Computed values

[r2SCAN meta-GGA] monoclinic Li2Sc2STe3 (#5): ε_s = 8.1
[DFT (PBEsol)] tetragonal ordered Hg0.8Zn0.2S (#119), +0.5% uniaxial strain along [100]: lowest zone-center optical phonon frequency (negative if imaginary) = 21.74 cm^-1
[SevenNet-0+D3(BJ) (machine-learned potential)] monoclinic In2AlGaNAs3 (#8) (remark: without LO-TO splitting): highest phonon wavenumber at q = 0 (without LO–TO splitting) = 553 cm^-1
[r2SCAN+rVV10] rhombohedral In3GaAsSb3 (#160): ΔE_f = -0.21 eV per atom
[DFT (PBEsol)] CsCl-type CoSi, +1% uniaxial strain along [001]: N(E) within ~0.2 eV of E_F = 0.877 states/eV per atom, ⟨v_F⟩ = 2.655 10⁵ m/s, spin polarization near the Fermi level = -50.81 %, largest atomic spin magnetic moment = 0.464 Bohr magnetons, strain energy per atom = -0.711 meV/atom, longitudinal stress in uniaxial tension (+) or compression (−) = -1.244 GPa
[r2SCAN meta-GGA] InGa5Sb6 (P3m1), -1% biaxial strain in the (10-10) plane: strain energy per atom = 2.145 meV/atom, average in-plane stress (σ_xx + σ_yy)/2 (tensile > 0) = -1.162 GPa
[DFT (PBEsol)] tetragonal Ca2AsCl (#123): ΔE_f = -1.65 eV per atom
[DFT (PBEsol)] monoclinic ordered Ga0.5Al0.5As (#11) (remark: without LO-TO splitting): highest phonon wavenumber at q = 0 (without LO–TO splitting) = 355 cm^-1
[r2SCAN+rVV10] trigonal TiWSeTe3 (#156): average volume per atom = 25.3 Å3/atom
[BEEF-vdW] trigonal ordered TiS1.5Te0.5 (#156): average volume per atom = 23.2 Å3/atom
[vdW-DF3-opt2] rhombohedral Ga4TeSeS2 (#160) (remark: doubtful: the gap is so narrow that the bands may be inverted): reciprocal of the direction-averaged inverse hole effective mass = 0.240 m_0
[DFT (PBEsol)] monoclinic AlB3SbAs3 (#8): average volume per atom = 16.9 Å3/atom
[r2SCAN meta-GGA] TaAl2Cu (P4/mmm): ΔE_f = -0.29 eV per atom
[rMS-RPBEl] LaAlSe2 (P21): average volume per atom = 25.2 Å3/atom
[PBEsol+D3] trigonal In2AlP2As (#164) (remark: doubtful: it includes the strain energy of another functional's geometry): ΔE_f = -0.15 eV per atom
[r2SCAN meta-GGA] Bi2VSbO8 (I-4), at 5 GPa: relative volume change = -3.415 %